First-principles data

We ran transition-state theory on r²SCAN+rVV10 on tetrakis(dimethylamido)hafnium adsorbed on a full inhibitor layer of 1,3-diisopropylimidazol-2-ylidene (bound by IiPr → C9H15N2* + ½ H2; 1.9 per nm²) on clean (0001) surface of ruthenium (1.57 nm² slab cell, gas phase at 10 Pa) (remark: not checked against measurements; with estimated vibrations) and found that its log10 of the equilibrium fractional coverage by the intact molecule at 250 °C, ignoring reactions is -8.7.
When bis(cyclopentadienyl)nickel adsorbed on bare TiN(100) (1.16 nm² cell, gas at 10 Pa) is calculated with transition-state theory on optB88-vdW//r²SCAN+rVV10 (remark: not checked against measurements; the adsorbed molecule has a nearly broken bond), the log10 of the equilibrium fractional coverage by the intact molecule at 250 °C, ignoring reactions is 0.0.